compound, symmetry, case, theory, result
cubic MnCu₂Ga, "Fm3̄m, #225", -, SevenNet-0 (machine-learned potential), heat of formation -0.03 eV atom⁻¹
Pt5Pd7, Cm, "Ni substituting for Pd (site 4 of 7), 1 in 21", r2SCAN meta-GGA, "lattice parameter a 11.76 Å; b lattice parameter 3.913 Å; unit cell dimension c 8.738 Å; doped-site bond distance d_avg, averaged over the 12 nearest neighbours 2.731 Å; volumetric strain based on volume per atom -0.320 %"